Calculated properties

At the rev-vdW-DF2 with HSE06 band edges level, the Ni interstitial (Ni_i) in monoclinic hafnium dioxide in P21/c, No. 14 (using elemental reference phases for the atomic chemical potentials) (remark: a lower state may be missing; not checked against measurements) shows a formation energy with Fermi level in mid gap of 2.37 eV and a most stable charge with Fermi level in mid gap of 1 e.
At the transition-state theory on RPBE level, a single Mo adatom on Pb-substituted Co(0001) (Pb in 1/4 of the top layer) (remark: not checked against measurements; the adatom is metastable, as it's lower once it enters or rearranges the surface; the added element's arrangement is assumed; the prefactor is assumed, and may be tenfold off) shows a rate per path of exchange with a surface atom (25 °C) of 6.2e-05 s⁻¹, a rate per path of exchange with a surface atom (100 °C) of 0.14 s⁻¹, a rate per path of exchange with a surface atom (250 °C) of 880 s⁻¹ and a rate per path of exchange with a surface atom (400 °C) of 110000 s⁻¹.
According to r2SCAN-D4//ωB97X-D3(BJ), the gas-phase ion-pair formation e⁻ + PH2(NHtBu) → PH2⁻ + NHtBu⁺ (rearranged) + e⁻ (remark: not checked against measurements) has a thermochemical threshold energy at 0 K of 6.67 eV.
According to harmonic transition-state theory on optB88-vdW//rev-vdW-DF2, splitting of chemisorbed CH3C(O)CHC(CH2)O into adsorbed CH3CCHC(CH2)O and an oxygen adatom on Si-terminated NiSi2(111) (remark: the same calculation in rev-vdW-DF2 missed its lab check on barriers) has a log10 of the forward rate constant in s⁻¹ (200 °C) of 2.3, a log10 of the forward rate constant in s⁻¹ (300 °C) of 3.9, a log10 of the forward rate constant in s⁻¹ (400 °C) of 5.1 and a log10 of the backward rate constant in s⁻¹ (300 °C, per site at unit coverages) of 3.8.
According to transition-state theory on rev-vdW-DF2//r2SCAN+rVV10, (tert-butylimido)tris(dimethylamido)tantalum adsorbed on a full inhibitor layer of (dimethylamino)trimethylsilane (bound by SiMe3(NMe2) → SiC5H14N* + ½ H2; 2.0 per nm²), less one molecule per cell, on clean tungsten (110) surface (lateral cell area: 1.48 nm²) (remark: not checked against measurements; with estimated vibrations) has a Arrhenius activation energy of molecular desorption (250 °C) of 1.71 eV, a log10 of the rate constant of molecular desorption in s⁻¹ (150 °C) of 3.4, a log10 of the rate constant of molecular desorption in s⁻¹ (250 °C) of 7.3 and a log10 of the rate constant of molecular desorption in s⁻¹ (350 °C) of 9.9.
According to r2SCAN on r2SCAN+rVV10 geometries, intact adsorbed AlMe2Cl on TiN(111), with a full layer of O in the places of the next N, and H on one O in three (coverage 1.08 per nm²) (remark: an idealized termination) has a work function with the adsorbate of 4.76 eV.
At the B2GP-PLYP-D3(BJ)//ωB97X-D3(BJ) level, the gas-phase DEA reaction HfH2 + e⁻ → HfH⁻ + H (remark: not checked against measurements) shows a thermochemical threshold energy at 0 K of 2.58 eV.
According to ωB97M-V//ωB97X-D3(BJ), the dissociation of Fe(CO)(NO)⁺ into Fe(CO)⁺ and NO in the gas phase (remark: not checked against measurements; unsure, as CCSD(T) disagrees; a ground state's spin is unsure; spin-contaminated) has a dissociation energy at 0 K of 1.47 eV.